First-principles data

amorphous W39Si23N38 with one W atom replaced by La (sample mean, one value per site) was studied in r²SCAN (remark: not checked against measurements; a learned potential made the glass; only 1 site gave a value; sites were chosen for an easy hop of the host's atom), where its binding energy to a neighbouring W vacancy (positive if they attract) equals -0.11 eV.